Ga<sub>2</sub>SeTe, sheet, +2% equibiaxial in-plane strain
functional: PBEsol
remark: without LO-TO splitting
highest phonon wavenumber at q = 0 (without LO–TO splitting): 289 1/cm

BaO [Pbcm], on the lattice of PbO
functional: rev-vdW-DF2
ω<sub>max</sub>(Γ) of the simulation cell: 385.7 1/cm

Ge2SSe, sheet
functional: PBEsol
a-axis length: 3.848 angstrom
cell length b: 4.056 angstrom
mean nearest-neighbour distance: 2.439 angstrom
thickness between the outermost atoms: 2.488 angstrom

CdI2-type Se<sub>2</sub>Sn
functional: optB88-vdW
C<sub>33</sub>: 27.68 GPa
C<sub>44</sub>: 8.83 GPa
VRH Poisson's ratio: 0.272